Within r2SCAN, rhombohedral CaSc8In22TcS48 in No. 146 is found to have a formation energy of -1.11 eV per atom.
tetragonal FrLi3Al8Sb4Te8 in No. 119 was studied in HSE06, where its computed band gap equals 1.77 eV.
The (1 1 1) face of orthorhombic Ru7Nb9O32 in No. 42 was studied in r2SCAN, where its surface energy equals 1.54 J/m².
Within r2SCAN, triclinic SrMg5Sn3N8 in No. 1 is found to have a density of 4.32 g/cm³, an energy above competing phases of 111 meV/atom and a cohesive energy of 3.97 eV/atom.
triclinic MnGaO3 in No. 2 was studied in HSE06, where its computed band gap equals 3.49 eV.
Within r2SCAN, the (1 0 1) face of tetragonal LaTh in No. 123 is found to have a work function of 3.47 eV.
Within r²SCANh, monoclinic Sr24MoSi7O8 in No. 6 is found to have a density of 4.00 g/cm³ and an energy above competing phases of 81 meV/atom.
Within HSE06, Zn5GeF12 in C2/m is found to have a volume of 12.4 Å³ per atom.
orthorhombic Al2VTe4 in No. 65 was studied in r²SCAN+rVV10, where its net magnetic moment equals 0.00 μB per atom.
Within r²SCAN+U, Ba7Bi7O18 in P-1 is found to have a net magnetic moment of 0.00 μB per atom.
Within r2SCAN, Ca2YbCd2As2Se2 in R-3m is found to have a formation energy of -1.42 eV per atom.
Within r²SCAN+rVV10, monoclinic LiAs3O8 in No. 15 is found to have a shear modulus of 113 GPa and a Young's modulus of 282 GPa.